Computed values

- vacancy-compensated Eu-doped Hf0.5Zr0.5O2 in the antipolar Pbca structure, 6.25% Eu on cation sites, 1.56% V_O on O sites, 0 GPa, Hf15Zr15Eu2O63 quasirandom supercell, single configuration: r2SCAN meta-GGA (remark: not checked against measurements) energy relative to the polar Pca21 phase -8.4 meV per formula unit